First-principles data

reaction Mo(EtCp)* + H* → Mo* + EtCpH* on Mo(110), EtCpH: 1-ethylcyclopentadiene by optB88-vdW//rev-vdW-DF2 (remark: the same calculation in rev-vdW-DF2 missed its lab check; the saddle is only one stage's, and another may be higher; DFT didn't follow the whole path) -> E_a relative to separately adsorbed reactants 1.74 eV
the reaction Ru(Me-amd)2(CO)2* + O* → Ru(Me-amd)2(CO)* + CO2* on Ru(10-15), Me-amd: N,N'-dimethylacetamidinate by rev-vdW-DF2 (remark: this method missed its lab check; only an estimate, as no saddle converged) -> E_a relative to separately adsorbed reactants 2.06 eV